First-principles data

With DFT (PBEsol), we obtain for cubic Sr3CdS4 (#221) a formation energy of -1.7 eV/atom.

With PET-MAD-S 1.6+D3(BJ) (machine-learned potential), we obtain for GaAl5P6 (C222) an average lattice thermal conductivity at 300 K of 48.27 W/(m K) and a mean κ_lat of the monoisotopic crystal at T = 300 K of 49.29 W/(m K).

Calculations on monoclinic Sr4SnPbO8 (#12) (constrained to the Sr4TiSnO8 lattice) with DFT (LDA) yield a computed band gap Eg of 2.7 eV.

With BEEF-vdW, we obtain for rhombohedral Pb3CdSe2Te2 (#166) an electron effective mass of 0.16 mₑ.

Calculations on tetragonal ScRuGa5 (#123) with MS1 yield an electronic DOS in a window of about ±0.2 eV centered on the Fermi energy of 0.342 states/eV per atom.

With TM, we obtain for tetragonal ZrRuPdGa (#119) an electronic DOS in a window of about ±0.2 eV centered on the Fermi energy of 0.299 states/eV per atom and an average Fermi velocity of 6.306 10⁵ m/s.

With HSEsol, we obtain for VPd2Cd (Cmmm) a V/N of 15 Å3/atom.

With MS-B86bl, we obtain for monoclinic Cu2HfSTe2 (#12) (remark: doubtful: it includes the strain energy of another functional's geometry) a formation energy of -0.6 eV/atom.